Simulation summary

Ac1 Am1 N2 (R-3m, rhombohedral) by r²SCAN → average Bader volume of Ac 22.6 Å^3, average Bader volume of Am 18.7 Å^3, average Bader volume of N 15.5 Å^3